According to DFT (r2SCAN), a (112̄0)-oriented RuIr₃ surface [R3̄m] (slab thickness = 8.1 Å) has an E_surf of 3.1 J/m2. At the DFT (r2SCAN) level, a (001)-oriented PdHg surface [P2₁3] (slab thickness = 5.2 Å) shows an E_surf of 0.8 J/m2. At the DFT (PBEsol) level, a (110)-oriented CaNbRh₂ surface [P4/mmm] (slab thickness = 8.9 Å) shows an E_surf of 1.5 J/m2. According to MEAM (force field), a (001)-oriented FeCo₆Ni₅ surface [Immm] (slab thickness = 5.2 Å) has an E_surf of 2.0 J/m2. At the DFT (PBEsol) level, a (110)-oriented VPd₂Ag surface [P4/mmm] (slab thickness = 7.8 Å) shows an E_surf of 1.8 J/m2. At the DFT (PBEsol) level, a (101̄0)-oriented Hf₆PtP₂ surface [P6̄2m] (slab thickness = 19.0 Å) shows an E_surf of 1.8 J/m2. At the DFT (PBEsol) level, a (100)-oriented BaMg₂Ga₆ surface [Immm] (slab thickness = 6.5 Å) shows an E_surf of 0.8 J/m2. According to DFT (LDA), a (110)-oriented Ti₂Fe surface [I4/mmm] (slab thickness = 8.3 Å) (remark: doubtful: it includes the strain energy of another functional's geometry) has an E_surf of 2.2 J/m2. According to DFT (r2SCAN), a (110)-oriented Ti₅AuIn₄ surface [P4/mmm] (slab thickness = 8.3 Å) has an E_surf of 1.4 J/m2. According to DFT (PBEsol), a (100)-oriented LaFeCN surface [P4/nmm] (slab thickness = 9.0 Å) has an E_surf of 1.9 J/m2. According to MS0, a (112̄0)-oriented BaSrPBr surface [R3m] (slab thickness = 9.0 Å) (remark: doubtful: it includes the strain energy of another functional's geometry) has an E_surf of 0.6 J/m2. At the DFT (r2SCAN) level, a (110)-oriented WMo₂Cr surface [P4mm] (slab thickness = 4.3 Å) shows an E_surf of 3.0 J/m2.